Computed values

Formula; Symmetry; System; Method; Remark; Result; measured
TiIn2MgN4(11-20) surface; P-6m2, no. 187; film 7.0 angstroms in thickness; DFT (PBEsol); -; surface energy 1.28 J/m²; -
AuPt; P4/mmm, no. 123; neutral Pt monovacancy (V_Pt), Pt-rich case, periodic cell with 32 atoms; r2SCAN meta-GGA; -; defect formation energy 0.54 eV; -
sodium bismuth disulfide; Fdd2, no. 43; -; revPBE+D3(BJ); doubtful: it includes the strain energy of another functional's geometry; energy of formation -0.91 eV per atom; -
titanium(III) nitride; -; -; DFT-LDA; -; "Poisson's ratio (Hill average) 0.240; longitudinal speed of sound in a polycrystal 10.28 km/s; transverse speed of sound in a polycrystal 6.012 km/s; elastic Debye temperature 951.6 K"; Poisson's ratio = 0.23 (298 K), longitudinal speed of sound = 9.4 km/s (Brillouin scattering), transverse speed of sound = 5.72 km/s (Brillouin scattering), Debye temperature = 636 K (rock-salt (B1))
ordered In0.6Ga0.4P0.4As0.6; R3m, no. 160; -; r2SCAN meta-GGA; -; mean electron mass 0.04 electron masses; -
FeAgAs(0 0 1) surface; P4/nmm, no. 129; film 18.0 angstroms in thickness; DFT (PBE); doubtful: it includes the strain energy of another functional's geometry; surface energy 0.67 J/m²; -
indium monophosphide(1 1 0) surface; -; film 12.6 angstroms in thickness; MACE-MPA-0 (machine-learned potential); -; surface energy 0.56 J/m²; surface energy = 0.86 J/m² (single crystal, (110) face, indentation bend fracture)
manganese bismuthide(11-20) surface; P6_3/mmc, no. 194; film 6.5 angstroms in thickness; DFT (PBE); -; surface energy 0.77 J/m²; -